{"compound": "Ta2ZrTiN4", "space_group": "P3m1", "method": "SCAN", "remark": "doubtful: it includes the strain energy of another functional's geometry", "formation energy per atom [eV per atom]": -1.54}
{"compound": "TaW2N3", "space_group": "R32", "method": "PET-OMat-S (machine-learned potential)", "G_Hill [GPa]": 163.9, "isotropic Young's modulus in the Voigt–Reuss–Hill (VRH) scheme [GPa]": 424.3, "C11 [GPa]": 600.5, "C12 [GPa]": 203.7, "C13 [GPa]": 231.4, "C33 [GPa]": 564.7}
{"compound": "CdTlCl", "space_group": "P4/nmm", "method": "r2SCAN", "cell volume per atom [Å³/atom]": 29.7}
{"compound": "Ca2Pd2Si", "space_group": "Immm", "method": "r2SCAN+SOC", "cell volume per atom [Å³/atom]": 20.7}